DFT results

DFT-PBE gives VTaC₂ (space group P4/mmm, no. 123) (remark: without LO-TO splitting) a top optical phonon of 676 cm-1.
DFT-PBE predicts that a (10-10)-oriented wurtzite mercury sulfide surface (11.0 Å thick) has an ionization energy of 5.58 eV. In the lab, HgS (phase not stated) shows an ionisation energy of 5.9 eV (photoelectric threshold).